Computed values

With PET-MAD-S 1.6 (machine-learned potential), we obtain for As<sub>2</sub>B<sub>6</sub>N<sub>3</sub>Sb (#8) (remark: without LO-TO splitting) a highest Γ-point phonon frequency of 1079 cm-1.